crystal	symmetry	method	electron-phonon coupling constant λ	electrons' mean free path at 300 K [nm]
intermetallic Ru7Al	Fm-3m, No. 225	PBEsol	0.836	3.336